Relaxed structures from a DFT study of these cases:
- solid Al2Co(acac)4(OiPr)4; molecular crystal
- gaseous Al2Co(acac)4(OiPr)4

They can include metastable forms, forms that only their symmetry keeps from distorting, and reference structures, such as a clean host or a free molecule. Many lattices were held, and may come from another functional.

The crystal (Al2CoC32H56O12, net moment 6 μB), relaxed in rev-vdW-DF2 with the lattice free:
{"group": "C2/c", "cell": {"a": 17.358, "b": 15.042, "c": 14.433, "beta": 90.02}, "sites": [["Al", "8f", 0, 0.25, 0.045], ["C", "8f", 0.0554, 0.4715, 0.3739], ["C", "8f", 0.0554, 0.0285, 0.1262], ["C", "8f", 0.0983, 0.3842, 0.3583], ["C", "8f", 0.0983, 0.1158, 0.1417], ["C", "8f", 0.1063, 0.1951, 0.9011], ["C", "8f", 0.1064, 0.305, 0.5989], ["C", "8f", 0.1217, 0.1304, 0.8238], ["C", "8f", 0.1217, 0.3696, 0.6763], ["C", "8f", 0.1434, 0.3307, 0.9865], ["C", "8f", 0.1434, 0.1693, 0.5136], ["C", "8f", 0.1464, 0.3853, 0.2698], ["C", "8f", 0.1464, 0.1147, 0.2303], ["C", "8f", 0.1556, 0.2676, 0.9159], ["C", "8f", 0.1557, 0.2324, 0.5842], ["C", "8f", 0.201, 0.4038, 0.0024], ["C", "8f", 0.201, 0.0962, 0.4978], ["Co", "4e", 0, 0.25, 0.25], ["H", "8f", 0.0125, 0.4813, 0.3186], ["H", "8f", 0.0126, 0.0187, 0.1814], ["H", "8f", 0.0249, 0.0297, 0.0595], ["H", "8f", 0.0249, 0.4703, 0.4405], ["H", "8f", 0.0776, 0.1391, 0.7693], ["H", "8f", 0.0777, 0.3609, 0.7308], ["H", "8f", 0.095, 0.4713, 0.8731], ["H", "8f", 0.095, 0.0287, 0.6269], ["H", "8f", 0.1096, 0.3932, 0.208], ["H", "8f", 0.1097, 0.1067, 0.2921], ["H", "8f", 0.1159, 0.4382, 0.6504], ["H", "8f", 0.1159, 0.0618, 0.8496], ["H", "8f", 0.1373, 0.3724, 0.418], ["H", "8f", 0.1373, 0.1276, 0.0821], ["H", "8f", 0.1704, 0.4662, 0.0172], ["H", "8f", 0.1704, 0.0338, 0.4828], ["H", "8f", 0.1784, 0.3224, 0.262], ["H", "8f", 0.1784, 0.1776, 0.2381], ["H", "8f", 0.1787, 0.1399, 0.7921], ["H", "8f", 0.1787, 0.3602, 0.708], ["H", "8f", 0.1882, 0.4405, 0.2717], ["H", "8f", 0.1883, 0.0594, 0.2285], ["H", "8f", 0.2063, 0.2749, 0.8718], ["H", "8f", 0.2064, 0.2251, 0.6283], ["H", "8f", 0.236, 0.3873, 0.0639], ["H", "8f", 0.2361, 0.1128, 0.4364], ["H", "8f", 0.2399, 0.0873, 0.5571], ["H", "8f", 0.24, 0.4126, 0.9432], ["O", "8f", 0.0445, 0.3122, 0.356], ["O", "8f", 0.0445, 0.1878, 0.1441], ["O", "8f", 0.0464, 0.3213, 0.5492], ["O", "8f", 0.0464, 0.1787, 0.9508], ["O", "8f", 0.0855, 0.17, 0.4587], ["O", "8f", 0.0855, 0.33, 0.0414]]}

A free molecule (2 Al, 32 C, 1 Co, 56 H and 12 O atoms, net moment 3 μB), relaxed in rev-vdW-DF2:
103
pbc="F F F"
H 4.874 4.391 0.029
H 3.168 0.488 -5.725
H -3.726 0.052 5.4
H -4.316 -4.932 0.295
H 5.46 1.285 1.5
H 4.162 2.008 2.46
H 5.507 3.042 1.869
H 3.85 5.079 -3.238
H 4.315 5.899 -1.71
H 2.593 5.758 -2.195
H -0.269 0.354 -5.216
H 0.942 0.871 -6.436
H 0.079 2.076 -5.422
H 5.581 -0.798 -3.594
H 6.018 0.909 -3.75
H 5.425 0.011 -5.188
H -1.837 -2.831 5.772
H -3.422 -3.424 5.26
H -3.321 -2.051 6.412
H -4.545 2.254 2.824
H -2.932 2.75 3.354
H -4.143 2.232 4.574
H -6.445 -2.563 1.728
H -6.419 -3.859 0.486
H -6.338 -2.129 0.017
H -0.961 -5.112 -0.597
H -2.305 -6.145 -0.007
H -0.993 -5.614 1.098
H 3.899 -2.889 -0.829
H 4.151 -1.125 -0.643
H 3.148 -2.013 0.537
H 0.776 -2.828 -0.177
H 1.571 -3.749 -1.49
H 0.269 -2.585 -1.865
H -0.246 2.599 1.849
H -1.647 2.299 0.794
H -1.195 3.977 1.224
H 0.047 3.672 -2.329
H -0.976 4.663 -1.242
H -1.494 3.017 -1.708
H 1.56 -2.402 4.004
H 0.123 -3.017 3.129
H 1.604 -2.592 2.227
H 2.221 -0.077 1.921
H 2.238 0.057 3.706
H 1.215 1.148 2.728
H -1.237 -1.161 -2.712
H -1.35 0.606 -2.537
H -2.614 -0.285 -3.439
H -4.32 0.47 -0.156
H -4.484 0.628 -1.934
H -3.258 1.589 -1.056
H 2.482 -1.619 -2.44
H 0.971 3.714 -0.005
H -0.171 -0.621 3.784
H -3.282 -1.474 -1.339
O 3.275 1.474 0.022
O 2.577 3.113 -2.012
O 1.169 1.222 -3.168
O 3.724 0.71 -2.451
O -2.31 -2.081 3.273
O -2.801 0.36 2.219
O -3.991 -1.743 1.189
O -1.643 -3.056 0.928
C 4.182 3.637 -0.342
C 2.912 0.667 -4.681
C -3.313 -0.278 4.447
C -3.78 -4.026 0.576
C 4.055 2.428 0.367
C 3.429 3.923 -1.49
C 1.58 0.991 -4.358
C 3.914 0.533 -3.71
C -2.826 -1.588 4.343
C -3.262 0.639 3.38
C -4.518 -2.868 0.857
C -2.373 -4.058 0.611
O 1.614 -0.405 -1.023
O 0.625 1.763 -0.563
O -0.375 -0.796 1.743
O -1.864 -0.562 -0.158
C 4.853 2.196 1.622
C 3.571 5.249 -2.187
C 0.535 1.073 -5.438
C 5.313 0.141 -4.104
C -2.864 -2.514 5.529
C -3.756 2.049 3.564
C -6.02 -2.876 0.762
C -1.632 -5.318 0.251
C 3.424 -1.941 -0.528
C 1.138 -2.773 -1.217
C -0.799 2.979 0.976
C -0.621 3.642 -1.457
C 0.965 -2.313 3.081
C 1.6 0.119 2.809
C -1.939 -0.325 -2.569
C -3.768 0.612 -1.096
C 2.181 -1.672 -1.374
C 0.107 3.06 -0.247
C 0.456 -0.883 2.907
C -2.744 -0.505 -1.287
Co 0 0 0
Al 2.162 1.312 -1.531
Al -2.162 -1.312 1.531

A free molecule (2 Al, 32 C, 1 Co, 56 H and 12 O atoms, net moment 3 μB), relaxed in rev-vdW-DF2:
103
pbc="F F F"
H -4.297 -3.603 3.432
H -3.385 3.366 4.52
H 2.759 -3.072 -5.116
H 4.923 3.308 -2.835
H -1.021 -4.437 2.614
H -2.314 -4.849 3.789
H -0.92 -3.824 4.271
H -6.333 -1.433 1.649
H -6.309 -0.755 3.283
H -6.379 -2.536 3.064
H -4.348 3.662 1.182
H -2.708 4.322 1.245
H -3.849 4.659 2.59
H -1.469 1.192 6.427
H -3.082 0.466 6.437
H -2.913 2.25 6.554
H 5.312 -3.001 -2.768
H 5.739 -1.717 -3.907
H 5.045 -3.253 -4.524
H -0.301 -1.474 -5.608
H -0.635 -2.749 -4.427
H 0.488 -3.077 -5.789
H 3.651 2.006 -5.813
H 4.247 3.539 -5.094
H 2.49 3.241 -5.308
H 5.675 3.267 -0.59
H 5.568 1.636 0.155
H 4.363 2.864 0.568
H 1.828 0.343 4.558
H 0.329 -0.603 4.293
H 1.745 -0.856 3.235
H 2.351 0.969 1.474
H 2.493 2.125 2.833
H 1.409 2.478 1.458
H -1.432 -2.479 -1.434
H -1.525 -0.944 -2.328
H -2.854 -2.136 -2.459
H -4.318 0.48 -0.164
H -4.607 -0.428 -1.681
H -3.318 0.808 -1.607
H 3.817 -3 0.816
H 4.088 -1.476 -0.087
H 3.168 -1.456 1.443
H 0.749 -2.428 1.477
H 1.445 -3.979 0.916
H 0.123 -3.199 0.001
H -0.1 3.2 -0.025
H -1.574 2.402 -0.623
H -1.084 3.99 -1.29
H -1.038 3.085 -3.693
H -1.595 1.505 -3.071
H -0.1 1.599 -4.042
H 0.092 1.731 3.426
H -3.374 -1.832 -0.029
H 2.295 -2.855 -1.154
H 0.988 2.956 -2.244
O -1.582 -1.849 2.641
O -3.903 -0.533 2.206
O -2.638 1.719 1.727
O -2.083 0.349 3.991
O 3.542 -1.036 -2.602
O 0.944 -0.921 -3.34
O 2.445 1.22 -3.595
O 3.276 1.051 -1.029
C -3.74 -2.735 3.078
C -3.026 2.527 3.925
C 2.576 -2.316 -4.353
C 4.189 2.524 -2.651
C -2.335 -2.806 3.036
C -4.454 -1.607 2.65
C -3.034 2.64 2.522
C -2.54 1.392 4.589
C 3.643 -1.911 -3.538
C 1.271 -1.811 -4.201
C 3.35 2.127 -3.701
C 4.098 1.976 -1.357
O -0.255 0.401 1.895
O -1.872 -0.466 0.306
O 1.534 -1.003 -0.677
O 0.593 1.068 -1.524
C -1.623 -4.064 3.457
C -5.959 -1.601 2.671
C -3.518 3.905 1.864
C -2.508 1.341 6.093
C 5.01 -2.518 -3.711
C 0.152 -2.321 -5.069
C 3.457 2.779 -5.053
C 4.989 2.48 -0.253
C 1.169 -0.1 3.793
C 1.794 1.678 2.108
C -2.118 -1.688 -1.772
C -3.833 0.018 -1.036
C 3.368 -2.035 0.527
C 1.036 -3.009 0.586
C -0.711 3.019 -0.923
C -0.704 2.117 -3.284
C 0.655 0.977 2.839
C -2.83 -1.044 -0.588
C 2.069 -2.259 -0.245
C 0.106 2.326 -2.006
Co 0 0 0
Al -2.053 -0.063 2.125
Al 2.053 0.063 -2.125
